Computed values

Calculations on KCuH2 in I-42d with MS1 yield a calculated band-gap energy of 2.51 eV.
With DFT (LDA), we obtain for orthorhombic TiSi4C5 in Imm2, #44 a calculated band-gap energy of 1.20 eV.